DFT results

| crystal | symmetry | case | functional | remark | isotropic ²⁹Si hyperfine coupling a [MHz] | axial ²⁹Si hyperfine coupling b (A∥ = a + 2b) [MHz] |
|---|---|---|---|---|---|---|
| alpha-quartz SiO₂ | P3₂21 | complex formed by a boron-for-silicon substitution and a nitrogen-for-oxygen substitution, charge +1, spin 1/2, about C1 symmetry, nucleus: Si with 3 O at 1.59 to 1.60 Å and 1 N at 1.89 Å, 1.89 Å from the atom with the most spin | r²SCAN on HSE06 geometries | the isotropic part lacks core polarization | 28.4 | 0.79 |
| diamond cubic Si | - | technetium at a substitutional site, charge 0, spin 1/2, about D2d symmetry, nucleus: Si with 4 Si at 2.35 to 2.36 Å, 3.86 Å from the atom with the most spin, mean of 4 alike | DD-PBE0 on HSE06 geometries | the isotropic part lacks core polarization | -26.7 | -3.26 |
| 4H-SiC | - | complex formed by a nitrogen-for-carbon substitution and a phosphorus-for-carbon substitution, 4H polytype, charge +1, spin 1/2, on the hexagonal site of C and the hexagonal site of C, about C1 symmetry, nucleus: Si with 4 C at 1.87 to 1.89 Å, 2.76 Å from the atom with the most spin | PBEsol on HSE06 geometries | sensitive to the k-mesh; the isotropic part lacks core polarization | -28.0 | -1.15 |
| β-Si₃N₄ | - | antimony-for-nitrogen substitution, charge +1, spin 1/2, on the N site with 3 Si at a mean 1.74 Å, about Cs symmetry, nucleus: Si with 4 N at 1.68 to 1.96 Å, 2.61 Å from the atom with the most spin | DD-PBE0 on HSE06 geometries | this charge is never the stable one; the isotropic part lacks core polarization | -3.64 | -12.1 |